Calculated properties

Task: estimate the SG4 result for orthorhombic Ba3 S1 Si1 (space group Imma).
Answer: vt (polycrystal) 1.577 km s⁻¹ and Debye characteristic temperature from elastic data 156.1 K

Task: estimate the PBEsol result for Ga2AlAs3 (space group C222).
Answer: vt (polycrystal) 2.966 km s⁻¹, Debye characteristic temperature from elastic data 345.8 K and directionally averaged hole effective mass (harmonic mean) 0.128 m0

Task: estimate the r2SCAN result for tetragonal Au2 Gd2 In1 (space group P4/mbm).
Answer: vt (polycrystal) 1.786 km s⁻¹ and Debye characteristic temperature from elastic data 206.2 K

Q: What does PBEsol give for monoclinic Cd1 Se4 Zn1 (space group P21/c)?
A: The vt (polycrystal) is 1.972 km s⁻¹ and the Debye characteristic temperature from elastic data is 234.7 K.

Q: What does PBEsol give for tetragonal Co2 Cu1 Ru2 (space group I4mm)?
A: The vt (polycrystal) is 3.491 km s⁻¹ and the Debye characteristic temperature from elastic data is 509.6 K.

Task: estimate the PET-OMAD-S (machine-learned potential) result for triclinic Al2 Ca2 Mg1 Tl4 (space group P-1) (P-1 order with 67% unlike pairs).
Answer: vt (polycrystal) 1.477 km s⁻¹ and Debye characteristic temperature from elastic data 169.4 K

Q: What does PET-OMAD-S (machine-learned potential) give for tetragonal Al1 Ca1 Ir1 Ti1 (space group P4222)?
A: The vt (polycrystal) is 2.036 km s⁻¹ and the Debye characteristic temperature from elastic data is 267.4 K.

Q: What does Stillinger-Weber (force field) give for orthorhombic Cd1 Hg1 S1 Se1 (space group Ima2)?
A: The vt (polycrystal) is 2.053 km s⁻¹ and the Debye characteristic temperature from elastic data is 229.1 K.

Task: estimate the PBEsol result for tetragonal Co1 Fe4 Ir1 Si2 (space group P-4m2).
Answer: vt (polycrystal) 3.091 km s⁻¹ and Debye characteristic temperature from elastic data 460.9 K

Task: estimate the PBEsol result for orthorhombic Cd2 K1 Li2 Rb1 Te4 (space group C222).
Answer: vt (polycrystal) 1.423 km s⁻¹ and Debye characteristic temperature from elastic data 151.3 K

Q: What does PBEsol give for U2AsN2 (space group P-3m1)?
A: The vt (polycrystal) is 2.742 km s⁻¹ and the Debye characteristic temperature from elastic data is 356.7 K.

Task: estimate the r2SCAN result for orthorhombic Ca2 Mg1 Te3 (space group Immm).
Answer: vt (polycrystal) 2.460 km s⁻¹ and Debye characteristic temperature from elastic data 259.9 K